{"formula": "(001)-oriented Co₂Sr₅N₄ surface", "sg": "P4/ncc, tetragonal", "case": "top layer 4 Sr, then 4 N, from the bulk band edges", "xc": "r2SCAN meta-GGA", "remark": "The ionisation energy lies outside the usual range, so it may be wrong", "VBM depth below vacuum [eV]": 1.67}